Simulation summary

PtCsF₆ (space group R-3m) by r2SCAN -> highest magnetic moment on any atom 0.40 μ_B, magnetisation μ_0M 0.00 T
NbTiGdO₆ (space group P2₁/c) by r2SCAN+U -> highest magnetic moment on any atom 6.87 μ_B, magnetisation μ_0M 0.00 T, E(lowest non-FM order) − E(FM) -1 meV per magnetic atom
YbLi₄As₂ (space group R-3m) by r2SCAN (remark: the magnetic order is undecided) -> highest magnetic moment on any atom 0.08 μ_B, magnetisation μ_0M 0.01 T, magnitude of the spin polarization at the Fermi level 77 %, E(lowest non-FM order) − E(FM) 1 meV per magnetic atom
Re₄EuSi₂ (space group Cmmm) by PBE -> highest magnetic moment on any atom 6.54 μ_B, magnetisation μ_0M 0.00 T, magnitude of the spin polarization at the Fermi level 0.0 %, E(lowest non-FM order) − E(FM) -20 meV per magnetic atom